CoPd3Ni2 (space group #12) by PET-OMat-S (machine-learned potential) → G_VRH 72.56 GPa, polycrystalline Young's modulus (Hill) 190.2 GPa, VRH Poisson's ratio 0.311, polycrystalline P-wave velocity 5.061 km s⁻¹, aggregate shear-wave velocity V_S 2.651 km s⁻¹, elastic Debye temperature θ_D 372.8 K
Mo3Re (space group #123) by SevenNet-l3i5 (machine-learned potential) → G_VRH 77.33 GPa, polycrystalline Young's modulus (Hill) 213.5 GPa, C11 412.9 GPa, C12 222.3 GPa, C13 258.3 GPa, C33 373.6 GPa
FeNiSi2 (space group #31) by DFT-PBEsol → G_VRH 122.0 GPa, polycrystalline Young's modulus (Hill) 305.7 GPa, VRH Poisson's ratio 0.253, polycrystalline P-wave velocity 7.731 km s⁻¹, aggregate shear-wave velocity V_S 4.448 km s⁻¹, elastic Debye temperature θ_D 651.7 K
ordered Ga0.5Al0.5P (space group #115) by SevenNet-l3i5 (machine-learned potential) → G_VRH 40.49 GPa, polycrystalline Young's modulus (Hill) 104.0 GPa, C11 143.4 GPa, C12 34.49 GPa, C13 63.54 GPa, C33 114.8 GPa
Zn2PBr (space group #156) by PBE+D3(BJ) (remark: doubtful) → G_VRH 7.06 GPa, polycrystalline Young's modulus (Hill) 19.90 GPa, C11 73.66 GPa, C12 68.22 GPa, C13 10.10 GPa, C33 44.74 GPa
Ge11Si (space group #156) by PET-OMAD-S (machine-learned potential) → G_VRH 40.59 GPa, polycrystalline Young's modulus (Hill) 101.1 GPa, C11 126.6 GPa, C12 39.95 GPa, C13 32.35 GPa, C33 134.0 GPa
TaNb5Fe7 (space group #160) by SevenNet-l3i5 (machine-learned potential) → G_VRH 64.31 GPa, polycrystalline Young's modulus (Hill) 173.5 GPa, Γ-point frequency of the computational cell's topmost phonon branch 316.8 cm^-1, excess enthalpy over a mechanical mixture of R-3m Ta6Fe7 and R-3m Nb6Fe7 1.172 meV per atom, VRH Poisson's ratio 0.349, polycrystalline P-wave velocity 5.460 km s⁻¹
Ga4Al3As6Sb (space group I-4m2) by PET-OMat-S (machine-learned potential) → G_VRH 36.14 GPa, polycrystalline Young's modulus (Hill) 90.14 GPa, C11 113.6 GPa, C12 21.92 GPa, C13 42.58 GPa, C33 93.01 GPa
Mn2CoPtNi12 (space group #139) by MACE-MPA-0 (machine-learned potential) → G_VRH 94.08 GPa, polycrystalline Young's modulus (Hill) 243.5 GPa, Γ-point frequency of the computational cell's topmost phonon branch 263.8 cm^-1, excess enthalpy over a mechanical mixture of P4/mmm MnCoNi6 and P4/mmm MnPtNi6 4.997 meV per atom
CrReO4 (space group #215) by PET-OMat-S (machine-learned potential) → G_VRH 18.97 GPa, polycrystalline Young's modulus (Hill) 47.12 GPa, C11 43.56 GPa, C12 23.90 GPa, C44 29.40 GPa, VRH Poisson's ratio 0.242
MgCd4HgSeS5 (space group #8) by SevenNet-0 (machine-learned potential) → G_VRH 13.92 GPa, polycrystalline Young's modulus (Hill) 38.14 GPa, Γ-point frequency of the computational cell's topmost phonon branch 313.5 cm^-1, excess enthalpy over a mechanical mixture of Cm MgCd4HgSe6 and Cm MgCd4HgS6 7.103 meV per atom, VRH Poisson's ratio 0.370, polycrystalline P-wave velocity 3.764 km s⁻¹
Li3PSe2S2 (space group Fmm2) by SevenNet-0+D3(BJ) (machine-learned potential) → G_VRH 5.90 GPa, polycrystalline Young's modulus (Hill) 16.52 GPa, Γ-point frequency of the computational cell's topmost phonon branch 451.4 cm^-1, excess enthalpy over a mechanical mixture of I-42m Li3PS4 and I-42m Li3PSe4 5.453 meV per atom, VRH Poisson's ratio 0.399, polycrystalline P-wave velocity 3.533 km s⁻¹